{"formula": "the aqueous cleavage of the Ge-O bond of Ge(OH)F2-OSiH3 (a cluster model of SiGe's oxide) by H3PO4", "case": "3 further explicit waters, etchant at 1 mol/L, associative path", "xc": "r2SCAN-D4/SMD//B3LYP-D4", "remark": "this method missed its lab check; in ωB97M-V/SMD it lies below a neighboring minimum, so is no barrier from that side", "Gibbs free energy of TS3 (H transfer) relative to the separated reactants at 25 °C [kJ mol⁻¹]": -27.8, "Gibbs free energy change at 25 °C from the separated reactants to transition state 4 (H-transfer step) [kJ mol⁻¹]": -14.1}
{"formula": "HCl attack on an AlCl₂(H₂O)-AsH₂ cluster representing AlAs with Al–As bond rupture in aqueous medium", "case": "3 more waters included explicitly, 1 mol dm⁻³ etchant with its components already associated, metal first takes up the new ligand", "xc": "ωB97M-V/SMD//B3LYP-D4", "remark": "this method missed its lab check; the vibrations don't confirm a saddle; includes the metal's uptake of water; the metal may hold too few waters", "ΔG‡ for Al-As bond cleavage via TS3 measured from the separated reactants at 25 °C [kJ mol⁻¹]": -60.3}